Computed values

r²SCAN ΔSCF on r²SCAN+rVV10 geometries gives a surface Si atom (bonded to H and 2 Si, and to Ga of the adsorbate; 0.2 Å above the adsorbate-free surface's top heavy atom) beside reacted GaMe3 (split into C2H6Ga (on Si) and CH3 (on Si)) on 2×1-reconstructed Si(100) slab with both atoms of every dimer singly H-terminated (0.85 nm⁻² coverage) (remark: its lab check passed, but had no case like this; other products may be lower) a Si 2p3/2 binding energy (referenced to the vacuum level of the adsorbate-free surface, calibrated to one measured line) of 103.85 eV, a Si 2p3/2 CLS relative to the substrate component of 0.00 eV, a ΔBE_initial(Si 2p3/2) vs. substrate peak of -0.27 eV and a core-hole screening contribution to the Si 2p3/2 BE shift relative to the substrate signal of 0.27 eV. HSE06 ΔSCF on r²SCAN+rVV10 geometries gives a Si atom (in SiH2; bonded to 2 H, and to 2 O of the surface) of the adsorbed product of the step O-H* + O-SiH2I* → (O)2SiH2* + HI (earlier: SiH2I2 binds at O-H and loses I as HI) on amorphous SiO2 with 4.1 OH per nm² (coverage 0.69 per nm²) (remark: its lab check passed, but had no case like this; one small patch, and a learned potential made the glass; the surface is metastable, as it has a lower form; the product may have lower forms) a Si 2p3/2 binding energy (referenced to the vacuum level of the adsorbate-free surface, calibrated to one measured line) of 108.26 eV and a Si 2p3/2 CLS relative to the substrate component of -0.65 eV.